KLaTi2O6 (#38) (applied [001]–[100] shear of +3.6%) was studied in HSE06, where its theoretical lowest direct band-gap energy E_dir equals 3.948 eV.